First-principles data

Formula & Symmetry & Case & Theory & Remark & Result \\
\hline
adsorbate-free Al(111) & - & surface Al atom (bonded to 6 Al, and to N of the adsorbate; 1.3 Å below the adsorbate-free surface's top heavy atom; one of 2 alike) beside reacted NF3 (split into N (on Al) and 3 × F (on Al)), surface coverage 0.91 nm⁻² & r2SCAN+rVV10 & other products may be lower & shortest Al–Al bond length 2.81 Å; length of the longest aluminum–aluminum bond 2.97 Å; distance from surface Al to the bonded N atom of the adsorbate 1.96 Å \\
polar Pca2_1 Hf0.5Zr0.5O2(001) slab between the (110) faces of two tungsten electrodes shorted together & - & 8 cation planes thick, ordered alloy, bcc W strained to fit the film, abrupt single-domain model, polarization counted from cubic fluorite, with Nb in place of the metal of the electrode's first plane at its top interface, polarized away from the top interface, planes counted from the interface that the polarization points away from & r2SCAN+rVV10 & not checked against measurements & cation–anion polar displacement along the film normal in cation plane 2 0.31 Å; cation–anion polar displacement along the film normal in cation plane 3 0.32 Å; cation–anion polar displacement along the film normal in cation plane 4 0.33 Å; cation–anion polar displacement along the film normal in cation plane 5 0.33 Å; cation–anion polar displacement along the film normal in cation plane 6 0.33 Å; cation–anion polar displacement along the film normal in cation plane 7 0.33 Å \\
gaseous HfCl4(NHMe2) & - & name: tetrachloro(dimethylamine)hafnium & binary-encounter-Bethe (BEB) theory on G0W0 levels//ωB97X-D3(BJ) & not checked against measurements & maximum total electron-impact ionization cross section 26.2 Å²; electron energy at the peak of the ionisation cross section 70 eV \\
am-In2O3 & - & O atom (bonded to 4 In; 2.98 Å from the defect) at an O vacancy holding one H (charge +1; as H on metal; the missing O was bonded to 4 In; nearest metals In at 2.3 Å, In at 2.4 Å, In at 2.5 Å, In at 2.6 Å and In at 3.5 Å) & r²SCAN & not checked against measurements; a learned potential made the glass; without the cell's charged background, about 0.2 eV higher per unit of positive charge; with the core hole its sign may differ & O 1s binding energy shift in the initial-state approximation, relative to the O mean in the pristine film 0.03 eV; initial-state O 1s core-level binding energy shift relative to the same atom in the defect-free structure -0.03 eV \\
KTaO3 & No. 221 & (100) facet, cubic perovskite, 16.0 Å slab, stepped surface, 5.64 × 5.64 Å surface cell, Ta atom 2.31 Å below the outermost atom & r²SCAN & may depend on the slab's thickness & QTAIM atomic charge 2.85 e; shortest Ta-O interatomic distance 1.844 Å \\
zinc-blende ZnSe & F-43m & N on Se's site next to a vacancy of Se, charge -1, Cs symmetry, atom: the defect's N, with 4 Zn as neighbours & r²SCAN & the structure may be metastable in r2SCAN & largest principal self-force constant with all other atoms frozen 16.6 eV/Å²; on-site force constant along the intermediate principal axis (all other atoms fixed) 13.5 eV/Å²; lowest eigenvalue of the single-atom Hessian (all other atoms frozen) 12.3 eV/Å² \\
RuCl4 adsorbed on Ru/Si-terminated CsCl-type RuSi(110) precovered with 4.1 N(CH3)2 per nm² & - & surface cell area 0.97 nm² & rev-vdW-DF2 & this method missed its lab check on clean surfaces; the surface itself rearranges; the layer rearranges into a higher form than its reference, and a lower one may exist; an adsorbed state may be short-lived & energy of adsorption (negative = exothermic) -1.62 eV; change in E_ads with respect to the pristine surface (positive = less strongly bound) 2.73 eV \\
TiSi2 & No. 70 & suspended (111)-oriented film, 1.24 nm in thickness,, a<b<c axis convention, 20 atomic layers, both sides ending in Si with the cut 0.28 Å above the next Si layer, ordered layer of adsorbed N (4.4 atoms/nm²) on the top surface, evaluated at 300 K for current along [1-10], by projection on atomic spheres & r²SCAN & - & fraction of the ballistic conductance carried by the adsorbed N atoms 2.9 %; relative contribution of atomic layer 1 from the top (silicon) to the ballistic conductance 1.8 %; relative contribution of atomic layer 2 from the top (silicon) to the ballistic conductance 2.3 %; relative contribution of atomic layer 3 from the top (silicon) to the ballistic conductance 1.5 %; relative contribution of atomic layer 4 from the top (titanium) to the ballistic conductance 10.5 %; relative contribution of atomic layer 5 from the top (titanium) to the ballistic conductance 14.6 % \\
wurtzite AlN & P63mc & Hf on Al's site next to a vacancy of Al, charge +1, spin 3/2, about Cs symmetry, nucleus: N with 3 Al at 1.89 to 1.94 Å, 3.54 Å from the atom with the most spin & r2SCAN on HSE06 geometries & the ground state is unsure & ¹⁴N nuclear quadrupole coupling constant 4.92 MHz; N↑ − N↓ in the atom's Voronoi cell 0.771 electrons \\
α-cristobalite SiO2(101) with 4.9 single silanols per nm² & - & band of the Sn-O stretch of OH bonded to Sn (the lower in wavenumber of 2 such; one mode per cell) at the reacting site before the step Sn-O-H* + HfCl4 → Sn-O-HfCl3* + HCl (earlier: SnCl4 binds at O-H and loses Cl as HCl, then H2O replaces the grafted group's Cl with OH, releasing HCl (three times)), 1.6 nm² cell & PBEsol & not checked against measurements & infrared intensity I⊥ (per cell, field perpendicular to the surface plane) 5.5 km/mol \\
amorphous indium gallium oxide with an atomic In:Ga ratio of 2:1 & - & In atom (bonded to 6 O; 3.16 Å from the defect) at interstitial H (charge -1; as H on metal; nearest metals In at 1.8 Å, In at 2.3 Å, Ga at 2.5 Å, In at 3.2 Å and Ga at 3.5 Å) & LAK on r2SCAN geometries & such values missed their lab check, which had only other elements; a learned potential made the glass; usually not the lowest form at this charge & ¹¹⁵In C_Q 215 MHz \\
otherwise clean Si(111)-2×2 with adatoms & - & band of the Ge-H stretch of GeH bonded to three Si (one mode per cell) at the reacting site before the step H* + H* → H2(g) (at an adatom and the nearest rest atom (Si-H and Ge-H)), cell area 1.5 nm² & PBEsol & - & harmonic vibrational wavenumber ν̃ 2012 cm^-1 \\
an O vacancy with added H near the interface of amorphous ZrO2 on amorphous Al2O3 & - & 0.1 Å into the amorphous Al2O3 from interface 1 & r²SCAN & one site in one model; includes a wider rearrangement of the stack; a lower structure may be missing; the passivant doesn't stay bonded at the defect; binding against interstitial H probably comes from the glass's unlike sites, not an attraction; its depth differs with its charge; not checked against measurements & binding energy relative to interstitial H 4.7 Å into amorphous Al2O3, bound positive, midgap Fermi level of amorphous ZrO2 0.40 eV \\
amorphous InGaZnO4 surface with 6.9 OH groups per nm² & - & band of the O-H stretch of OH bonded to Ga (2 modes per cell) at the reacting site before the step O-H* + O-AlCl2* → (O)2AlCl* + HCl (earlier: AlCl3 monomer binds at O-H and loses Cl as HCl), cell area 1.2 nm² & rev-vdW-DF2 & not checked against measurements; one small patch, and a learned potential made the glass; other bonds also changed, which the equation doesn't show & infrared intensity I⊥ (per cell, field perpendicular to the surface plane) 18 km/mol \\
otherwise H-terminated diamond(001)-(2×1) surface & - & reaction PH3(g) → PH2* + H* (dissociative adsorption) at the two atoms of one dimer (bare C and bare C), 1.01 nm² surface cell & r2SCAN+rVV10 & this method missed its lab check on barriers; a lower path may exist & activation energy from the adsorbed state 0.24 eV; TS energy vs. separated reactants 0.01 eV; reverse barrier 3.21 eV; ΔE‡_overall, largest rise from any state to a subsequent one 0.24 eV \\
a Si dangling bond (backed by three O) near the interface of SiO2 on Si0.5Ge0.5(001) strained to Si & - & 3.6 Å into the amorphous SiO2 from interface 2, total charge 0, reaction: Si-H + HF → Si-F + H2 & HISS & one path at one site in one model; not checked against measurements & transition-state energy relative to the isolated neutral passivated site and gas-phase HF 1.49 eV; FS energy vs. lone neutral passivated center and HF(g) -1.35 eV; ΔE(∞), reactants and products each at infinite separation -1.37 eV \\
free-standing (01-11) film of 6 cation layers cut from hexagonal (P-3m1) La2O3 & - & indexing cell 3.9 × 3.9 × 6.1 Å, surface cell 2×1, HF coverage per face: 3 per 55 Å² & r2SCAN+rVV10 & not checked against measurements & average net cation charge from Bader analysis in cation layer 1 from the surface, mean of both surfaces 2.16 e; average net cation charge from Bader analysis in cation layer 2 from the surface, mean of both surfaces 2.09 e; average net cation charge from Bader analysis in cation layer 3 from the surface, mean of both surfaces 2.08 e \\
zinc-blende GaAs & F-43m & S on As's site next to a vacancy of Ga, net spin 2 μB at charge 0 and 1 μB at charge -1 & r²SCAN & the spin is unsure; depends on the cell's size & configuration coordinate displacement ΔQ for the 0/-1 transition 1.75 amu^½ Å; largest shift in atomic position between the relaxed 0 and -1 charge states 0.08 Å \\
interstitial Zr in amorphous Ru50Zr50 & - & seeded in the largest open-volume sites and relaxed, site-averaged & PBEsol on r2SCAN geometries & not checked against measurements; a learned potential made the glass & formation energy in the Zr-rich limit (bulk Zr reference) -0.08 eV \\
zircon-type ZrSiO4 & - & N_O center, N↑ − N↓ equivalent to 0 μB at q = +1 and 1 μB at q = 0 & HISS & one charge is never the lowest (negative U); the same atoms are lower as another defect; a lower electronic state was found; such values missed their lab check & relaxation energy in charge state +1, from the equilibrium geometry of charge state 0 2.47 eV; relaxation energy in charge state 0, from the equilibrium geometry of charge state +1 5.10 eV \\
bare (0001) β-Si3N4 & - & surface N atom (bonded to 2 Si, and to Si of the adsorbate; 0.2 Å below the adsorbate-free surface's top heavy atom) beside reacted SiMe3(NHSiMe3) (split into C5H16NSi2 (on N and Si) and CH3 (on Si)), surface coverage 0.67 nm⁻² & r2SCAN on r2SCAN+rVV10 geometries & the surface is metastable, as it has a lower form; other products may be lower & net Bader charge of the nitrogen atom in the ground state -2.31 e; Bader charge on N in the core-hole state, including the charge of the hole -1.72 e \\
hydroxylated (010) surface of β-Ga2O3 with terminal and bridging OH densities of 5.8 and 5.8 nm⁻², respectively & - & reaction O-Ga(NMe2)2* + H2O → O-Ga(NMe2)(OH)* + HNMe2 (co-reactant's ligand exchange; following O-H* + Ga(NMe2)3 → O-Ga(NMe2)2* + HNMe2; the grafted Ga is bonded to one O and one OH of the surface), 1.37 nm² surface cell & rev-vdW-DF2//r2SCAN+rVV10 & not checked against measurements & adsorption energy of the reactant before it reacts (negative values mean binding) -0.80 eV; E(separated products, best site found) − E(separated reactants) -0.52 eV; reaction energy excluding product desorption (separated reactants to adsorbed products) -0.71 eV \\
TaN & No. 187 & (10-10) cleavage with C replacing N atoms at the fracture plane, WC-type, C at 2.95 atoms/nm² (1 per 4 primitive cells of the plane), neutral cell, cleavage between planes 1.70 Å apart, N outermost on one fracture face and Ta on the other & r²SCAN & r2SCAN probably overstates the clean faces' magnetism; the guest affects this cut only indirectly & rigid decohesion energy at an opening of 2.2 Å 6.348 J/m²; decohesion energy for complete rigid separation 6.613 J/m² \\
additional Cl atom in a-Ti35Al15N50 & - & averaged over supercells, no ZPE correction & PBEsol on rescaled r2SCAN geometries & not checked against measurements; the glass itself settled at a saddle, which makes this unsure; a cell of the glass isn't fully settled; the settled glass's own saddles weren't calculated, which makes the barrier unsure; one hop may have a higher saddle; an unconverged hop may be higher; leaves out a cell with no converged saddle; for H in metallic glasses such barriers are mostly above the measured ones; a learned potential made the glass & per-atom permeation barrier relative to gaseous Cl2 1.77 eV \\